InAl3N4 (Cm, monoclinic), N-on-Al antisite defect, Wyckoff position 2a at (0.5, 0, 0.5), chemical potentials set by the host's decomposition phases
functional: r²SCAN with HSE06 band edges
remark: further charges may be stable
E_form at the VBM (q = +2): 3.91 eV
E_form at the VBM (q = +1): 4.64 eV
E_form at the VBM (q = 0): 6.38 eV
E_form at the VBM (q = -1): 8.52 eV
E_form at the VBM (q = -2): 12.23 eV

Ba5SnTe6 (C2/m), K on Ba's site, site 2a at 0 0 0, in the growth that favours it most
functional: r²SCAN+rVV10 with HSE06 band edges
remark: further charges may be stable
defect formation energy with E_F halfway between the VBM and CBM: -0.16 eV

wurtzite ZnTe, Ho-on-Zn substitution
functional: r²SCAN+rVV10 with HSE06 band edges
PL FWHM (300 K, hole capture, initial charge -3): 0.36 eV

rutile SnO2 (P42/mnm), Au on Sn's site
functional: DD-RSH-CAM
remark: further charges may be stable
(+1/0) level relative to the valence band maximum: 2.51 eV
(+1/0) level's depth below the conduction band minimum: 1.63 eV
(0/-1) level relative to the valence band maximum: 3.06 eV
(0/-1) level's depth below the conduction band minimum: 1.08 eV